Task: estimate the TASK result for the C vacancy (V_C) near the SiO₂/4H-SiC(11̄00) interface (4-fold Si-coordinated site in 4H-SiC, 2.0 Å away from interface 1) (remark: one site in one model; a metastable level in HSE06; the same calculation in HSE06 missed its lab check).
Answer: Fermi level above the 4H-SiC VBM at which charge states 0 and -1 have equal formation energy 2.74 eV and Fermi level above the 4H-SiC VBM at which charge states -1 and -2 have equal formation energy 2.58 eV